Simulation summary

rev-vdW-DF2 gives ReTe2 [#164] a DOS near EF (about ±0.2 eV) of 0.678 states/eV per atom, a mean Fermi speed of 3.306 10⁵ m/s, an electron spin polarization in an energy window around EF of 62.15 %, a maximum local spin moment of 1.007 μ_B and an energy relative to the 2H phase of 106.2 meV/atom.